Simulation summary

Q: What does r²SCAN give for SnGa2InO6 [Pnnm]?
A: The G-modulus is 72 GPa and the E-modulus is 190 GPa.

Q: What does r²SCAN give for IrOs3Si4 [R3]?
A: The G-modulus is 36 GPa and the E-modulus is 101 GPa.